We ran r2SCAN meta-GGA on Ca2Au3Sb3O8 (R32) (remark: doubtful: it includes the strain energy of another functional's geometry) and found that its ΔEf is -1.13 eV atom⁻¹.
We ran GGA-PBEsol on GeSi9C4 (Cm) and found that its ΔEf is 0.18 eV atom⁻¹.
We ran PBEsol+D3(BJ) on HgS₆Zn₅ (#6) (remark: doubtful: it includes the strain energy of another functional's geometry) and found that its ΔEf is -0.75 eV atom⁻¹.
When O₄TiV (#119) is calculated with revTPSS (remark: doubtful: it includes the strain energy of another functional's geometry), the ΔEf is -2.63 eV atom⁻¹.
When AgCu₂Zr (#225) is calculated with GGA-PBE, the ΔEf is -0.10 eV atom⁻¹.
We ran rev-vdW-DF2 on In₂SeTe (#160) and found that its ΔEf is -0.44 eV atom⁻¹.
When Si2CGe (P3m1) is calculated with r2SCAN meta-GGA (remark: doubtful: it includes the strain energy of another functional's geometry), the ΔEf is 0.26 eV atom⁻¹.
When Mn₆P₄Sn (#187) is calculated with GGA-PBE, the ΔEf is -0.41 eV atom⁻¹.
We ran GGA-PBEsol on MoSTe (#186) (remark: doubtful: it includes the strain energy of another functional's geometry) and found that its ΔEf is -0.60 eV atom⁻¹.
We ran PBE+D3 on Ag₂Li₂SeTe (#99) and found that its ΔEf is -0.59 eV atom⁻¹.
We ran GGA-PBE on Ba₂HfO₆Pb (#123) and found that its ΔEf is -2.49 eV atom⁻¹.
When Ca2Bi2Se5 (P-3m1) is calculated with DFT-LDA, the ΔEf is -1.13 eV atom⁻¹.
We ran r2SCAN meta-GGA on Sn4O7Te (Pmm2) (remark: doubtful: it includes the strain energy of another functional's geometry) and found that its ΔEf is -1.39 eV atom⁻¹.
We ran GGA-PBE on Na₃NiSb₂ (#72) and found that its ΔEf is -0.27 eV atom⁻¹.
When BeCdF₂H₂ (#65) is calculated with GGA-PBEsol (remark: doubtful: it includes the strain energy of another functional's geometry), the ΔEf is -1.17 eV atom⁻¹.
When MoN₂V (#164) is calculated with GGA-PBE (remark: doubtful: it includes the strain energy of another functional's geometry), the ΔEf is -0.72 eV atom⁻¹.
When B₂CrO₇Sr₂ (#113) is calculated with PBE+U, the ΔEf is -2.85 eV atom⁻¹.
When AlPSe₄ (#23) is calculated with PBE+D3(BJ), the ΔEf is -0.32 eV atom⁻¹.
We ran PET-OMat-S (machine-learned potential) on FeLi₂P₂Se₆ (#149) and found that its ΔEf is -0.44 eV atom⁻¹.
We ran revPBE on Mg₃O₄Zn (#221) (remark: doubtful: it includes the strain energy of another functional's geometry) and found that its ΔEf is -2.18 eV atom⁻¹.
We ran SevenNet-0 (machine-learned potential) on Ga3AsBi2 (P3m1) and found that its ΔEf is -0.07 eV atom⁻¹.
We ran vdW-DF-cx on 4H-zinc sulfide (#186) (remark: doubtful: it includes the strain energy of another functional's geometry) and found that its ΔEf is -0.83 eV atom⁻¹. Experimentally, ZnS (phase not stated) has a formation enthalpy of -206 kJ/mol (298 K).
We ran GGA-PBEsol on AlBiO₆Sc₂ (#146) (remark: doubtful: it includes the strain energy of another functional's geometry) and found that its ΔEf is -2.86 eV atom⁻¹.
We ran MACE-MPA-0 (machine-learned potential) on CdIn₂MgO₈Sc₂ (#6) and found that its ΔEf is -2.39 eV atom⁻¹.
We ran GGA-PBE on CHfNZr (#160) and found that its ΔEf is -1.48 eV atom⁻¹.
When Cs2N2O3S3 (Pm) is calculated with GGA-PBEsol, the ΔEf is -0.57 eV atom⁻¹.
We ran r2SCAN meta-GGA on CaHfO₆PbZr (#82) (remark: doubtful: it includes the strain energy of another functional's geometry) and found that its ΔEf is -3.21 eV atom⁻¹.
When CdSe₄Zn₃ (#160) is calculated with GGA-PBEsol, the ΔEf is -0.57 eV atom⁻¹.
When AuPdSn2 (P3m1) is calculated with GGA-PBEsol, the ΔEf is -0.40 eV atom⁻¹.
When Si₄Ti₂W₃ (#12) is calculated with TPSS (remark: doubtful: it includes the strain energy of another functional's geometry), the ΔEf is -0.25 eV atom⁻¹.
When As₃Ga₄P (#121) is calculated with PET-OMat-S (machine-learned potential), the ΔEf is -0.35 eV atom⁻¹.
We ran WC on AlInN₅Sc₃ (#8) (remark: doubtful: it includes the strain energy of another functional's geometry) and found that its ΔEf is -1.38 eV atom⁻¹.